ωB97M-V//ωB97X-D3(BJ) predicts that gaseous Hf(NEt2) (name: (diethylamido)hafnium) has a spin multiplicity of the ground state of 2.

r2SCAN+rVV10//rev-vdW-DF2 predicts that decomposition of adsorbed MoO(OH)Br₂ to adsorbed MoOBr₂ and adsorbed OH on the Mo(110) surface (remark: the same calculation in rev-vdW-DF2 missed its lab check; further bonds break past the saddle) has an intrinsic activation energy of the surface step, from the adsorbed reactant of 0.98 eV.

transition-state theory on optB88-vdW//r2SCAN+rVV10 gives HfCl4 adsorbed on a full inhibitor layer of 2,2,6,6-tetramethyl-3,5-heptanedione (enol) (bound by Hthd → C11H19O2* + ½ H2; 1.3 per nm²), less one molecule per cell, on clean W(110) (1.48 nm² supercell) (remark: not checked against measurements; with estimated vibrations) an Arrhenius activation energy of molecular desorption at 250 °C of 2.89 eV, a log10 of the molecular desorption rate constant in s⁻¹ at 150 °C of -16.2, a log10 of the molecular desorption rate constant in s⁻¹ at 250 °C of -9.6 and a log10 of the molecular desorption rate constant in s⁻¹ at 350 °C of -5.1.

r2SCAN+rVV10 gives the etch step HCl(g) → Cl (on 1 Ru) + H (on 1 O) (HCl splitting its H-Cl bond, starting over Ru and O) on Ru(0001), with a quarter layer of O in hcp hollows (2×2) (1.01 nm² surface cell) (remark: not checked against measurements) an adsorption energy before reaction (negative if bound) of -0.74 eV and a ΔE_rxn (separated reactants → product) of -1.25 eV.

HSE06 + Boltzmann transport with a constant mean free path gives LaRe₂Si₂ (Imma) (r²SCAN geometry, a < b < c setting) (remark: not checked against measurements) a transverse ordinary magnetoresistance Δρ/ρ0 (three-axis mean, B × mean free path = 100 T·nm) of 1.8 %, a transverse ordinary magnetoresistance Δρ/ρ0 (three-axis mean, B × mean free path = 1000 T·nm) of 52 %, an orbital LMR at B × MFP = 100 T nm (mean of three axes) of 0.86 % and an orbital LMR at B × MFP = 1000 T nm (mean of three axes) of 19 %.

r2SCAN-D4/SMD//B3LYP-D4 predicts that the aqueous cleavage of the Si-O bond of Si(CH3)3-OSiH3 (a cluster model of a low-k organosilicate) by water (helped by NH4⁺) (3 additional explicit water molecules, 1 M etchant, direct pathway without adduct formation) (remark: this method missed its lab check; the change with temperature is unreliable) has a log10(k_Eyring/s⁻¹) per bond at 80 °C with 1 mol/L etchant of -6.1.

HSE06 on r2SCAN+rVV10 geometries gives Al₀.₆₇Sc₀.₃₃N in the NaCl (B1) structure containing 8.33% magnesium and 8.33% titanium on the metal sites (stress-free, Al₂₄Sc₁₆Ti₄Mg₄N₄₈ SQS supercell, one configuration) (remark: this method missed its lab check) a calculated E_gap (counting any defect levels) of 1.65 eV.

HSE06 + Boltzmann transport with a constant relaxation time gives LaPt₂B (P6₂22) (r²SCAN geometry) (remark: the same calculation in r2SCAN missed its lab check on Hall coefficients for a constant mean free path; a component's sign depends on the scattering that is assumed) an ordinary Hall coefficient R0 at 295 K in a weak field parallel to a (negative for electron-like carriers) of -8.77 ×10⁻¹⁰ m³/C, a low-field ordinary Hall coefficient RH at 295 K for B ∥ c of -29.8 ×10⁻¹⁰ m³/C and an orientation-averaged normal Hall coefficient at 295 K (low field, negative for n-type conduction) of -15.8 ×10⁻¹⁰ m³/C.

r2SCAN gives a Ga atom (bonded to 4 O; 3.63 Å from the defect) at interstitial H (charge -1; as H on metal; nearest metals Zn at 1.7 Å, Zn at 1.7 Å, Zn at 2.6 Å, Zn at 2.8 Å and Zn at 3.3 Å) in amorphous InGaZnO4 (remark: not checked against measurements; a learned potential made the glass; usually not the lowest form at this charge; includes a lasting rearrangement of the glass; without the cell's charged background, about 0.2 eV higher per unit of positive charge; with the core hole its sign may differ) an initial-state Ga 1s core-level shift (CLS) from the mean Ga binding energy in the defect-free film of -0.32 eV and an initial-state ΔBE(Ga 1s) vs. the same atom without the defect of 0.13 eV.

DD-PBE0 on HSE06 geometries gives Cu_Hf in monoclinic hafnium(IV) oxide (charge 0, spin 1/2, about C1 symmetry, nucleus: Cu with 4 O at 1.81 to 1.89 Å, part of the defect, 3.06 Å from the atom with the most spin) (remark: a lower, rearranged state exists) a spin density integrated over the atom's Voronoi cell of -0.001 electrons.

r2SCAN+rVV10 predicts that tantalum- and nitrogen-doped HfO₂ in the nonpolar Pbcn o-phase (12.5% of cation sites and 6.25% of anion sites, respectively) (stress-free, Hf₂₈Ta₄O₆₀N₄ SQS supercell, one configuration) has a mean Ta charge state from Bader partitioning, positive for electron loss of 2.91 e, a mean Hf charge state from Bader partitioning, positive for electron loss of 2.73 e, a mean O charge state from Bader partitioning, positive for electron loss of -1.36 e and a mean N charge state from Bader partitioning, positive for electron loss of -1.62 e.

collision theory for hard spheres 5 Å across predicts that the bimolecular gas-phase insertion step SiCl₂ + InCl₃ → In(SiCl₃)Cl₂ (remark: not checked against measurements; no saddle was found, and the real rate may be far lower; may be far slower at low pressure) has a log10 of an upper limit on the rate constant (cm³ molecule⁻¹ s⁻¹) at 100 °C in the high-pressure limit of -9.6, a log10 of an upper limit on the rate constant (cm³ molecule⁻¹ s⁻¹) at 200 °C in the high-pressure limit of -9.5, a log10 of an upper limit on the rate constant (cm³ molecule⁻¹ s⁻¹) at 300 °C in the high-pressure limit of -9.5 and a log10 of an upper limit on the rate constant (cm³ molecule⁻¹ s⁻¹) at 400 °C in the high-pressure limit of -9.4.

r2SCAN gives charge-compensated V-doped monoclinic Hf₀.₅Zr₀.₅O₂ (P21/c) with V on 12.5% of the metal sites and metal vacancies on 3.12% of the metal sites (stress-free, Zr₁₄Hf₁₃V₄O₆₄ SQS supercell, one configuration) a mean static k value at fixed strain of 21.1, a lowest principal low-frequency permittivity at constant strain, electronic plus ionic of 17.4, an intermediate principal value of the clamped static dielectric tensor of 22.0 and a greatest principal value of the static relative permittivity tensor at zero strain change of 23.9.

HSE06 ΔSCF on r2SCAN+rVV10 geometries predicts that a Cl atom (in ClMoO2; bonded to Mo) of the adsorbed product of the step O-H* + MoO2Cl2 → O-MoO2Cl* + HCl on hydroxylated (001) face of anatase-phase TiO₂ bearing 4.7 terminal OH groups per square nanometer (adsorbed at a surface density of 0.78 × 10¹⁴ per cm²) (remark: its lab check passed, but had no case like this; the real surface's full reconstruction is left out; the product may have lower forms) has a Cl 2p3/2 core ionization energy (relative to the vacuum level of the surface with no adsorbate, calibrated using one experimental peak) of 204.82 eV.

HISS gives F at an interstitial site in amorphous Ga-Zn oxide (Ga:Zn = 5:1 at. ratio) (site where it relaxes to a fluoride ion in the -1 charge state, d(F–Ga) = 1.95, 2.08, 2.28 Å, EF = EC, μ_F = ½E(F₂)) (remark: a learned potential made the glass; not checked against measurements; one site in one model) an energy of formation for charge state -1 of -4.18 eV.

r2SCAN gives an Rh atom dissolved interstitially in amorphous HfO₂ (q = -1, ensemble mean over amorphous models, lowest-energy site in each) (remark: this method missed its lab check; a learned potential made the glass) a shortest Rh–X distance (X = any atom) of 2.04 Å.